DFT (r2SCAN) predicts that an O atom (bonded to 2 Ga and 1 Zn; 3.44 Å from the defect) at interstitial H (charge +1; as a hydroxyl; nearest metals Ga at 2.3 Å, Ga at 2.6 Å, In at 2.7 Å, Ga at 2.9 Å and Ga at 3.1 Å) in a-InGaZnO4 (low density, 4.75 g/cc) (remark: not checked against measurements; a learned potential made the glass; includes a lasting rearrangement of the glass; without the cell's charged background, about 0.2 eV higher per unit of positive charge; with the core hole its sign may differ) has an initial-state O 1s binding-energy shift (relative to its element's mean in the defect-free film) of 0.01 eV and an initial-state O 1s binding-energy shift (relative to the same atom without the defect) of 0.34 eV.
DFT (r2SCAN) gives an O atom (bonded to 2 In, 1 Ga and 1 Zn; 2.98 Å from the defect) at interstitial H (charge +1; as a hydroxyl; nearest metals In at 2.6 Å, In at 2.7 Å, Ga at 2.9 Å, In at 3.0 Å and Ga at 3.1 Å) in amorphous In-Ga-Zn-O (In:Ga:Zn = 3:1:2) (remark: not checked against measurements; a learned potential made the glass; without the cell's charged background, about 0.2 eV higher per unit of positive charge; with the core hole its sign may differ) an initial-state O 1s binding-energy shift (relative to its element's mean in the defect-free film) of -0.23 eV and an initial-state O 1s binding-energy shift (relative to the same atom without the defect) of 0.21 eV.
DFT (r2SCAN) predicts that an O atom (bonded to 2 Ga and 1 Zn; 3.96 Å from the defect) at an O vacancy (charge 0; the missing O was bonded to 1 In and 2 Ga; nearest metals In at 1.6 Å, Ga at 1.7 Å, Ga at 2.1 Å, Ga at 3.5 Å and Ga at 3.7 Å) in amorphous In-Ga-Zn-O (In:Ga:Zn = 1:2:1) (remark: not checked against measurements; a learned potential made the glass; with the core hole its sign may differ) has an initial-state O 1s binding-energy shift (relative to its element's mean in the defect-free film) of -0.17 eV and an initial-state O 1s binding-energy shift (relative to the same atom without the defect) of 0.05 eV.
DFT (r2SCAN) gives an O atom (bonded to 3 In and 1 Ga; 2.72 Å from the defect) at interstitial H (charge -1; as a hydroxyl; nearest metals In at 2.6 Å, Ga at 2.6 Å, Ga at 2.8 Å, In at 2.8 Å and In at 3.1 Å) in amorphous In-Ga-Zn-O (In:Ga:Zn = 10:1:1) (remark: not checked against measurements; a learned potential made the glass; it may ionize in a larger cell; metals trap two of the electrons, and in HSE06 such forms are almost never as stable as charge +1; includes a lasting rearrangement of the glass; without the cell's charged background, about 0.2 eV higher per unit of positive charge; with the core hole its sign may differ) an initial-state O 1s binding-energy shift (relative to its element's mean in the defect-free film) of 0.30 eV and an initial-state O 1s binding-energy shift (relative to the same atom without the defect) of 0.13 eV.
DFT (r2SCAN) gives an O atom (bonded to 3 In and 1 Ga; 2.99 Å from the defect) at an O vacancy (charge 0; the missing O was bonded to 4 In; nearest metals In at 1.7 Å, In at 1.9 Å, In at 2.4 Å, In at 2.7 Å and In at 3.6 Å) in amorphous In-Ga-Zn-O (In:Ga:Zn = 2:1:1) (remark: not checked against measurements; a learned potential made the glass; with the core hole its sign may differ) an initial-state O 1s binding-energy shift (relative to its element's mean in the defect-free film) of 0.03 eV and an initial-state O 1s binding-energy shift (relative to the same atom without the defect) of -0.20 eV.
DFT (r2SCAN) gives an O atom (bonded to 2 In, 1 Ga and 1 Zn; 2.95 Å from the defect) at interstitial H (charge -1; as H on metal; nearest metals In at 1.7 Å, Ga at 2.5 Å, Ga at 2.6 Å, Ga at 3.3 Å and Ga at 3.3 Å) in amorphous In-Ga-Zn oxide (In:Ga:Zn = 2:2:1) (remark: not checked against measurements; a learned potential made the glass; the structure isn't a minimum in HSE06; usually not the lowest form at this charge; without the cell's charged background, about 0.2 eV higher per unit of positive charge; with the core hole its sign may differ) an initial-state O 1s binding-energy shift (relative to its element's mean in the defect-free film) of 0.67 eV and an initial-state O 1s binding-energy shift (relative to the same atom without the defect) of -0.29 eV.
DFT (r2SCAN) predicts that an O atom (bonded to 4 In; 2.92 Å from the defect) at an O vacancy (charge +2; the missing O was bonded to 1 In and 2 Ga; nearest metals Ga at 1.8 Å, In at 2.3 Å, Ga at 2.7 Å, Ga at 2.8 Å and In at 3.2 Å) in amorphous indium gallium oxide with an atomic In:Ga ratio of 1:1 (remark: not checked against measurements; a learned potential made the glass; includes a lasting rearrangement of the glass; without the cell's charged background, about 0.2 eV higher per unit of positive charge; with the core hole its sign may differ) has an initial-state O 1s binding-energy shift (relative to its element's mean in the defect-free film) of 0.39 eV and an initial-state O 1s binding-energy shift (relative to the same atom without the defect) of 0.04 eV.
DFT (r2SCAN) gives an O atom (bonded to 4 In; 3.93 Å from the defect) at an O vacancy holding one H (charge +1; as H on metal; the missing O was bonded to 1 In and 2 Ga; nearest metals Ga at 1.8 Å, In at 2.3 Å, Ga at 2.7 Å, In at 3.6 Å and In at 3.6 Å) in amorphous In-Ga-Zn oxide (In:Ga:Zn = 4:1:1) (remark: not checked against measurements; a learned potential made the glass; without the cell's charged background, about 0.2 eV higher per unit of positive charge; with the core hole its sign may differ) an initial-state O 1s binding-energy shift (relative to its element's mean in the defect-free film) of 0.38 eV and an initial-state O 1s binding-energy shift (relative to the same atom without the defect) of -0.06 eV.
DFT (r2SCAN) gives an O atom (bonded to 1 In and 3 Zn; 2.88 Å from the defect) at interstitial H (charge -1; as H on metal; nearest metals Zn at 1.6 Å, In at 2.3 Å, In at 2.5 Å, Zn at 2.8 Å and In at 3.1 Å) in amorphous indium zinc oxide with an atomic In:Zn ratio of 1:2 (remark: not checked against measurements; a learned potential made the glass; the structure isn't a minimum in HSE06; usually not the lowest form at this charge; includes a lasting rearrangement of the glass; without the cell's charged background, about 0.2 eV higher per unit of positive charge; with the core hole its sign may differ) an initial-state O 1s binding-energy shift (relative to its element's mean in the defect-free film) of 0.06 eV and an initial-state O 1s binding-energy shift (relative to the same atom without the defect) of 0.02 eV.
DFT (r2SCAN) gives an O atom (bonded to 3 In and 1 Zn; 2.62 Å from the defect) at interstitial H (charge -1; as H on metal; nearest metals Zn at 1.6 Å, Zn at 1.8 Å, In at 2.6 Å, In at 2.8 Å and Zn at 3.2 Å) in amorphous indium zinc oxide with an atomic In:Zn ratio of 1:1 (remark: not checked against measurements; a learned potential made the glass; usually not the lowest form at this charge; includes a lasting rearrangement of the glass; without the cell's charged background, about 0.2 eV higher per unit of positive charge; with the core hole its sign may differ) an initial-state O 1s binding-energy shift (relative to its element's mean in the defect-free film) of 0.07 eV and an initial-state O 1s binding-energy shift (relative to the same atom without the defect) of 0.07 eV.
DFT (r2SCAN) predicts that an O atom (bonded to 2 In and 1 Ga; 3.20 Å from the defect) at interstitial H (charge +1; as a hydroxyl; nearest metals Ga at 2.4 Å, Zn at 2.5 Å, Zn at 2.6 Å, Zn at 3.1 Å and Ga at 3.2 Å) in amorphous In-Ga-Zn-O (In:Ga:Zn = 5:1:3) (remark: not checked against measurements; a learned potential made the glass; includes a lasting rearrangement of the glass; without the cell's charged background, about 0.2 eV higher per unit of positive charge; with the core hole its sign may differ) has an initial-state O 1s binding-energy shift (relative to its element's mean in the defect-free film) of 0.07 eV and an initial-state O 1s binding-energy shift (relative to the same atom without the defect) of 0.09 eV.
DFT (r2SCAN) predicts that an O atom (bonded to 1 Ga and 3 Zn; 3.24 Å from the defect) at an O vacancy (charge 0; the missing O was bonded to 1 In, 1 Ga and 2 Zn; nearest metals Ga at 1.6 Å, Zn at 1.7 Å, In at 2.4 Å, Zn at 2.6 Å and Zn at 3.3 Å) in amorphous In-Ga-Zn-O (In:Ga:Zn = 1:1:4) (remark: not checked against measurements; a learned potential made the glass; with the core hole its sign may differ) has an initial-state O 1s binding-energy shift (relative to its element's mean in the defect-free film) of 0.70 eV and an initial-state O 1s binding-energy shift (relative to the same atom without the defect) of 0.06 eV.
DFT (r2SCAN) gives an O atom (bonded to 3 Ga; 2.95 Å from the defect) at an O vacancy (charge +2; the missing O was bonded to 1 Ga and 2 Zn; nearest metals Ga at 2.3 Å, Zn at 2.9 Å, Ga at 2.9 Å, Zn at 2.9 Å and Ga at 3.3 Å) in amorphous gallium zinc oxide with an atomic Ga:Zn ratio of 5:1 (remark: not checked against measurements; a learned potential made the glass; without the cell's charged background, about 0.2 eV higher per unit of positive charge; with the core hole its sign may differ) an initial-state O 1s binding-energy shift (relative to its element's mean in the defect-free film) of 0.02 eV and an initial-state O 1s binding-energy shift (relative to the same atom without the defect) of 0.17 eV.
DFT (r2SCAN) predicts that an O atom (bonded to 2 In and 1 Zn; 2.58 Å from the defect) at interstitial H (charge +1; as a hydroxyl; nearest metals In at 2.6 Å, Ga at 2.6 Å, In at 2.8 Å, In at 3.1 Å and In at 3.1 Å) in amorphous In-Ga-Zn-O (In:Ga:Zn = 3:2:1) (remark: not checked against measurements; a learned potential made the glass; includes a lasting rearrangement of the glass; without the cell's charged background, about 0.2 eV higher per unit of positive charge; with the core hole its sign may differ) has an initial-state O 1s binding-energy shift (relative to its element's mean in the defect-free film) of -0.25 eV and an initial-state O 1s binding-energy shift (relative to the same atom without the defect) of -0.28 eV.
DFT (r2SCAN) gives an O atom (bonded to 3 In; 2.83 Å from the defect) at interstitial H (charge -1; as a hydroxyl; nearest metals In at 2.6 Å, Zn at 2.7 Å, In at 2.7 Å, In at 2.7 Å and In at 2.8 Å) in amorphous In-Ga-Zn oxide (In:Ga:Zn = 2:1:2) (remark: not checked against measurements; a learned potential made the glass; it may ionize in a larger cell; metals trap two of the electrons, and in HSE06 such forms are almost never as stable as charge +1; includes a lasting rearrangement of the glass; without the cell's charged background, about 0.2 eV higher per unit of positive charge; with the core hole its sign may differ) an initial-state O 1s binding-energy shift (relative to its element's mean in the defect-free film) of 0.03 eV and an initial-state O 1s binding-energy shift (relative to the same atom without the defect) of -0.17 eV.
DFT (r2SCAN) gives an O atom (bonded to 1 Ga and 2 Zn; 3.29 Å from the defect) at an O vacancy holding two H (charge +2; as one H on metal and a hydroxyl; the missing O was bonded to 4 Zn; nearest metals Zn at 2.1 Å, Zn at 2.2 Å, Zn at 2.3 Å, Zn at 2.8 Å and Zn at 3.7 Å) in amorphous gallium zinc oxide with an atomic Ga:Zn ratio of 1:5 (remark: not checked against measurements; a learned potential made the glass; without the cell's charged background, about 0.2 eV higher per unit of positive charge; with the core hole its sign may differ) an initial-state O 1s binding-energy shift (relative to its element's mean in the defect-free film) of 0.12 eV and an initial-state O 1s binding-energy shift (relative to the same atom without the defect) of 0.47 eV.